Calculated properties

Ag2Ga2Bi (P4/mbm, No. 127) was studied in r2SCAN meta-GGA, where its R(450 nm) equals 78 %, its R(550 nm) equals 80 %, its R(633 nm) equals 80 % and its R(650 nm) equals 80 %.
LiAg5Cl8 (I-4, No. 82) was studied in r2SCAN meta-GGA, where its R(450 nm) equals 5 %, its R(550 nm) equals 7 %, its R(633 nm) equals 5 % and its R(650 nm) equals 5 %.
HfPtSi2 (Cmcm) was studied in r2SCAN meta-GGA, where its R(450 nm) equals 49 %, its R(550 nm) equals 55 %, its R(633 nm) equals 59 % and its R(650 nm) equals 59 %.
Within r2SCAN meta-GGA, ScMgCuAu (F-43m, No. 216) is found to have a R(450 nm) of 38 %, a R(550 nm) of 44 %, a R(633 nm) of 63 % and a R(650 nm) of 68 %.
Within r2SCAN meta-GGA, Mg2NiSn2 (C2/m, No. 12) is found to have a R(450 nm) of 58 %, a R(550 nm) of 59 %, a R(633 nm) of 56 % and a R(650 nm) of 55 %.
Ba2In4GaAl3 (P-4m2) was studied in r2SCAN meta-GGA, where its R(450 nm) equals 65 %, its R(550 nm) equals 61 %, its R(633 nm) equals 58 % and its R(650 nm) equals 57 %.
Mg8InBi6 (R-3, No. 148) was studied in r2SCAN+rVV10, where its R(450 nm) equals 57 %, its R(550 nm) equals 52 %, its R(633 nm) equals 45 % and its R(650 nm) equals 45 %.
Sc4Rh7Si6 (Im-3m, No. 229) was studied in r2SCAN meta-GGA, where its R(450 nm) equals 52 %, its R(550 nm) equals 50 %, its R(633 nm) equals 55 % and its R(650 nm) equals 55 %.
Within r2SCAN meta-GGA, La2In3Sn3 (Pmmm, No. 47) is found to have a R(450 nm) of 64 %, a R(550 nm) of 70 %, a R(633 nm) of 73 % and a R(650 nm) of 73 %.
Within r2SCAN meta-GGA, Ba2Mg3In4Ga (P-4m2) is found to have a R(450 nm) of 59 %, a R(550 nm) of 55 %, a R(633 nm) of 57 % and a R(650 nm) of 57 %.
Within r2SCAN meta-GGA, La2CuAl6Si4 (R-3m, No. 166) is found to have a R(450 nm) of 49 %, a R(550 nm) of 48 %, a R(633 nm) of 48 % and a R(650 nm) of 49 %.
SbTeSe (C2/m, No. 12) was studied in r2SCAN+rVV10, where its R(450 nm) equals 58 %, its R(550 nm) equals 54 %, its R(633 nm) equals 49 % and its R(650 nm) equals 47 %.
TiPd4Cu5 (P-1) was studied in r2SCAN meta-GGA, where its R(450 nm) equals 63 %, its R(550 nm) equals 69 %, its R(633 nm) equals 66 % and its R(650 nm) equals 65 %.
LaY2SnC (P4/mmm) was studied in r2SCAN meta-GGA, where its R(450 nm) equals 39 %, its R(550 nm) equals 42 %, its R(633 nm) equals 40 % and its R(650 nm) equals 40 %.
Pd6GaTe (P4/mmm) was studied in r2SCAN meta-GGA, where its R(450 nm) equals 63 %, its R(550 nm) equals 63 %, its R(633 nm) equals 65 % and its R(650 nm) equals 65 %.
Within r2SCAN meta-GGA, Sc4SnN3 (P6_3/mmc, No. 194) is found to have a R(450 nm) of 34 %, a R(550 nm) of 35 %, a R(633 nm) of 43 % and a R(650 nm) of 46 %.
Within r2SCAN meta-GGA, Ba4Rh2Ag5 (P2/m, No. 10) is found to have a R(450 nm) of 44 %, a R(550 nm) of 48 %, a R(633 nm) of 48 % and a R(650 nm) of 48 %.
Ir3InAl2 (P4/mmm, No. 123) was studied in r2SCAN meta-GGA, where its R(450 nm) equals 43 %, its R(550 nm) equals 45 %, its R(633 nm) equals 47 % and its R(650 nm) equals 47 %.
La2AuSb4 (P-4m2, No. 115) was studied in r2SCAN+rVV10, where its R(450 nm) equals 42 %, its R(550 nm) equals 41 %, its R(633 nm) equals 41 % and its R(650 nm) equals 43 %.
Within r2SCAN meta-GGA, AlB2-type CaSi2 is found to have a R(450 nm) of 23 %, a R(550 nm) of 55 %, a R(633 nm) of 71 % and a R(650 nm) of 73 %.
Ca5Zn2Bi5 (C2/m) was studied in r2SCAN+rVV10, where its R(450 nm) equals 51 %, its R(550 nm) equals 49 %, its R(633 nm) equals 48 % and its R(650 nm) equals 48 %.
La2Ir3ZnSn4 (P-4m2, No. 115) was studied in r2SCAN meta-GGA, where its R(450 nm) equals 39 %, its R(550 nm) equals 48 %, its R(633 nm) equals 50 % and its R(650 nm) equals 51 %.
Within r2SCAN meta-GGA, CoNiPd2As2 (Ibam) is found to have a R(450 nm) of 44 %, a R(550 nm) of 46 %, a R(633 nm) of 49 % and a R(650 nm) of 49 %.
MgRh3Ga2 (P-3m1, No. 164) was studied in r2SCAN meta-GGA, where its R(450 nm) equals 50 %, its R(550 nm) equals 49 %, its R(633 nm) equals 50 % and its R(650 nm) equals 51 %.